The reaction Si3H8(g) + H* → Si2H5* + SiH4(g) (exchange with a surface group; the molecule's Si atom gives one of its own H atoms to the leaving group, and takes the surface's) at a surface Si atom on H-covered Si(001)-2×1 (2.36 nm² cell) was studied in r2SCAN+rVV10, where its d(Si–Si) at the TS (bond formed) equals 3.16 Å, its TS bond distance Si-H, shorter of the two bonds formed in the reaction equals 1.61 Å, its TS bond distance Si-H, longer of the two bonds formed in the reaction equals 2.32 Å, its R(Si-Si) in the transition-state geometry, bond broken equals 2.84 Å, its TS bond length of the shorter of the two Si–H bonds that are cleaved equals 1.51 Å and its TS bond length of the longer of the two Si–H bonds that are cleaved equals 1.67 Å.